First-principles data

ωB97M-V//r²SCAN+rVV10 predicts that atomic F adsorbed on hydroxylated rutile SnO2(110), with 4.7 terminal OH and 4.7 bridging OH per nm² (coverage 0.78 per nm²) (remark: not checked against measurements; depends on the slab's thickness; at best metastable, as a reacted form is lower in r2SCAN+rVV10) has an adsorption energy (negative if bound) of -0.84 eV and an adsorption energy (against half a free F2 molecule) of -0.03 eV.
RPBE-D3//r²SCAN+rVV10 gives NH3 on the pristine TiO2-terminated (001) surface of tetragonal SrTiO3 (coverage 0.83 per nm², intact) (remark: the real surface's reconstruction is left out) an adsorption energy (negative if bound) of -1.05 eV.
RPBE gives methanol on clean Pd(111) (coverage 0.95 per nm², intact) (remark: the same calculation in r2SCAN+rVV10 missed its lab check) an adsorption energy (negative if bound) of -0.06 eV.
r²SCAN+rVV10//rev-vdW-DF2 gives CF2CO on the (0001) surface of ruthenium (remark: the same calculation in rev-vdW-DF2 missed its lab check) an adsorption energy (negative if bound) of -3.75 eV and a formation energy (against H2O(g), CH4(g), HF(g) and H2(g)) of 3.57 eV.
r²SCAN+rVV10//rev-vdW-DF2 predicts that vtms adsorbed on Al-terminated θ-CuAl2(001) (vtms: vinyltrimethylsilane, SiC5H12) (remark: the same calculation in rev-vdW-DF2 missed its lab check) has an adsorption energy (negative if bound) of -1.71 eV and a formation energy (against CH4(g), SiH4(g) and H2(g)) of 1.76 eV.
RPA+rSE@PBEsol//r²SCAN+rVV10 predicts that PH3 on OH/H-terminated Si(100)-(2×1), one of each per dimer, with the OH groups all on one side of the dimer row (coverage 0.85 per nm², intact) (remark: not checked against measurements) has an adsorption energy (negative if bound) of -0.34 eV.
HSE06-D3//r²SCAN+rVV10 predicts that SiMe2(NMe2)2 adsorbed on hydroxylated monoclinic HfO2(-111), with 2.3 terminal OH, 2.3 bridging OH and 2.3 H2O per nm² (coverage 0.76 per nm², intact) (remark: not checked against measurements) has an adsorption energy (negative if bound) of -0.98 eV.
HSE06-D3//r²SCAN+rVV10 gives trisilylamine adsorbed on fluorinated wurtzite ZnO(10-10), with 11.9 F per nm² (coverage 0.75 per nm², intact) (remark: not checked against measurements; the surface is metastable, as it has a lower form; a bond of the surface opens) an adsorption energy (negative if bound) of -1.02 eV.
HSE06-D3//r²SCAN+rVV10 gives atomic H adsorbed on hydroxylated α-Al2O3(0001), with 15.3 bridging OH per nm² (coverage 0.73 per nm²) (remark: not checked against measurements) an adsorption energy (negative if bound) of -0.04 eV and an adsorption energy (against half a free H2 molecule) of 2.23 eV.
ωB97M-V//r²SCAN+rVV10 gives SF4 adsorbed on the (0001) face of β-Si3N4 carrying 6.0 × 10¹⁴ cm⁻² NH2 and 6.0 × 10¹⁴ cm⁻² NH (coverage 0.67 per nm², intact) (remark: not checked against measurements) an adsorption energy (negative if bound) of -0.45 eV.
RPBE-D3//r²SCAN+rVV10 predicts that MoO2Cl2/hydroxylated m-ZrO2(-111), bridging OH density 4.5 nm⁻² (coverage 0.75 per nm², intact) (remark: not checked against measurements; a bond of the surface opens) has an adsorption energy (negative if bound) of -1.93 eV.
ωB97M-V//r²SCAN+rVV10 gives (2,4-dimethylpentadienyl)(ethylcyclopentadienyl)ruthenium adsorbed on α-cristobalite SiO2(101) with 2.4 OSiMe3 and 2.4 OH per nm² (coverage 0.61 per nm², intact) (remark: not checked against measurements; distant slab atoms move, so it may depend on the cell's size; one of several forms of this termination) an adsorption energy (negative if bound) of -0.69 eV.